| crystal | case | method | remark | principal ⁶⁹Ga hyperfine value (smallest in size) [MHz] | principal ⁶⁹Ga hyperfine value (middle in size) [MHz] | principal ⁶⁹Ga hyperfine value (largest in size) [MHz] |
|---|---|---|---|---|---|---|
| wurtzite gallium(III) nitride | Mn(Ga)-O(N) pair, charge 0, spin 5/2, about Cs symmetry, nucleus: Ga with 4 N at 1.90 to 1.96 Å, 3.2 Å from the atom with the most spin | hybrid DFT (HSE06) | the isotropic part lacks core polarization | 7.28 | 7.99 | 9.68 |